Computed values

zinc-blende gallium arsenide (F4̄3m, no. 216), substitutional Cu on the Ga site, 1 in 16 by r²SCAN → lattice constant a 5.651 angstrom, average distance from the dopant site to its 4 nearest neighbors 2.363 angstrom, change in average atomic volume -0.823 %